compound  case  theory  distance r(Au–O) to the 2 nearest O atoms adjacent to Au or to its site before relaxation [Å]  distance r(Au–O) to the 3rd–4th nearest O (counting atoms neighbouring Au or its initial position) [Å]
zincite (ZnO)  Au substituting for Zn (AuZn), charge state +1, Au relaxed off-center  DFT (PBEsol)  2.00  2.33